bare Ru(0001), surface Ru atom (bonded to H and 9 Ru; level with the adsorbate-free surface's top heavy atom; one of 2 alike) beside reacted MeCHO (split into C2H3O (on Ru) and H (on Ru)), coverage 0.99 per nm²; r2SCAN ΔSCF on r2SCAN+rVV10 geometries (remark: other products may be lower); ruthenium 3d5/2 electron binding energy below the Fermi level after calibration against a single experimental peak: 279.61 eV; Ru 3d5/2 BE shift from the substrate signal: -0.38 eV; Ru 3d5/2 CLS in the initial-state approximation, relative to the substrate peak: -0.30 eV; Ru 3d5/2 XPS shift due to final-state effects, measured from the substrate's own peak: -0.08 eV